Computed values

Q: What does r2SCAN+rVV10 give for the reaction Si-Si + HF → Si-F + H-Si of one molecule with one Si-Si bond in amorphous hydrogenated silicon with 10 at.% hydrogen content (simulated as H12Si108) (at one 2.45 Å bond picked for a low transition state, with the attacked Si bonded to 4 Si, and the leaving Si to 4 Si at angles of 102°, 114° and 118° to the bond) (remark: barely checked against measurements; a learned potential made the glass; other bonds change too; probably about 0.2 eV too low, to judge by coupled cluster on molecules; the highest of 4 saddles; a higher saddle may lie on the way)?
A: The E_act with respect to the molecule's most favorable state next to the bond is 0.82 eV.

Q: What does HSE06-D3(BJ)//r2SCAN+rVV10 give for the reaction O-Hf(C5H5)(NMe2)2* + HCOOH → O-Hf(C5H5)(NMe2)(O2CH)* + HNMe2 (co-reactant's ligand exchange; following O-H* + HfCp(NMe2)3 → O-Hf(C5H5)(NMe2)2* + HNMe2; the grafted Hf is bonded to one O of the surface) on OH-terminated α-cristobalite SiO2(101), 4.9 single SiOH/nm² (1.63 nm² cell) (remark: r2SCAN+rVV10 missed its lab check on barriers)?
A: The forward reaction barrier from the adsorbed state is 0.09 eV, the transition-state energy relative to the separated reactants is -0.31 eV, the ΔE‡_rev (adsorbed products) is 0.99 eV and the max(Ej − Ei) over all states i and later states j of the reaction path, including the desorbed state is 0.46 eV.

Q: What does rev-vdW-DF2//r2SCAN+rVV10 give for the reaction SiMe2(NMe2)2 → SiMe2(NMe2)* + NMe2* (dissociative adsorption) on bare α-Al2O3(0001) (1.37 nm² cell) (remark: r2SCAN+rVV10 missed its lab check on barriers)?
A: The forward reaction barrier from the adsorbed state is 0.42 eV, the transition-state energy relative to the separated reactants is -1.80 eV and the backward reaction barrier is 0.60 eV.

Q: What does ωB97M-V//r2SCAN+rVV10 give for the reaction O-H* + Hf(OiPr)4 → O-Hf(OiPr)3* + iPrOH (first ligand exchange) on hydroxylated m-HfO2(-111), OH_t = 2.3 nm⁻² and OH_br = 2.3 nm⁻² (t = terminal, br = bridging) (1.31 nm² cell) (remark: r2SCAN+rVV10 missed its lab check on barriers)?
A: The forward reaction barrier from the adsorbed state is 0.74 eV, the transition-state energy relative to the separated reactants is -3.64 eV, the ΔE‡_rev (adsorbed products) is 0.13 eV and the max(Ej − Ei) over all states i and later states j of the reaction path, including the desorbed state is 0.99 eV.